Simulation summary

compound, space group, case, experiment, theory, result
In₄Al₂P₃Sb₃, Cm, -, -, DFT-PBE, G_Hill 24.60 GPa; VRH-averaged elastic modulus E 63.24 GPa; Poisson's ratio (Voigt–Reuss–Hill average) 0.285; calculated Vickers hardness (empirical relation) 3.715 GPa
LiRhAl₂, Fm3̄m, "(110)-oriented surface, thickness t = 12.7 Å", -, DFT-r2SCAN, electronic DOS in a window of about ±0.2 eV centered on the Fermi energy 0.369 states/eV per atom
CuAu-ordered AlGaAs₂, P4̄m2, "Al-site Cd, 1/8 substitution", -, PBE+D3(BJ), substitution energy 1.46 eV
wurtzite ZnO, P6₃mc, "(101̄0)-oriented surface, thickness t = 11.4 Å", "electron affinity = 4.6 eV (single crystal, (10-10) face, sputtered and annealed, extrapolated to time zero after annealing, ARUPS)", PBEsol+D3(BJ), electron affinity χ 5.05 eV